Calculated properties

At the PBE+U level, VMgLiO4 (space group Cmcm, No. 63) shows an ion-clamped dielectric constant of 3.57.